First-principles data

crystal	space group	case	functional	lowest optical-branch frequency at the BZ center (negative for an imaginary mode) [cm⁻¹]
intermetallic VPd<sub>2</sub>Pt	P4/mmm	-1.6% biaxial strain in the (100) plane	r2SCAN	117.4